Calculated properties

tetragonal MnPb₃Ru₄ [I4/mmm] by MACE-MPA-0 (machine-learned potential) => modulus of rigidity (Hill average) 56.22 GPa, isotropic Young's modulus in the Voigt–Reuss–Hill (VRH) scheme 151.2 GPa, maximum zone-centre vibrational frequency of the computational cell 179.8 cm-1, Poisson's ratio (Hill) 0.345, longitudinal acoustic velocity (polycrystalline average) 4.269 km s⁻¹, S-wave velocity of the polycrystalline material 2.079 km s⁻¹
Ti5MoCu2 [I4/mmm] by MACE-MPA-0 (machine-learned potential) => bulk modulus B_0 109 GPa
Cs2NpBr6 [Fm-3m] by sX-LDA => atomic volume 35.1 A^3/atom
rock-salt cadmium oxide, +2% (001) biaxial strain, out-of-plane dimension fixed by revTPSS => mean density of states in a window of roughly ±0.2 eV centred on E_F 0.243 states/eV per atom, average band velocity magnitude at E_F 2.186 10⁵ m/s, total energy per atom referenced to zero strain 9.358 meV per atom, average in-plane stress (tensile positive) 5.644 GPa